Simulation summary

When the N_Ge–Al_Ge pair in germanium (at the measured lattice, charge 0, atom: Ge with 3 Ge at 2.44 to 2.48 Å and 1 Al at 2.51 Å, 2.5 Å from the defect) is calculated with HSE06 ΔSCF on r2SCAN geometries (remark: such values missed their lab check; one k-point can split like atoms by about 0.3 eV), the Ge 2p binding energy shift with respect to the pristine bulk is -0.39 eV.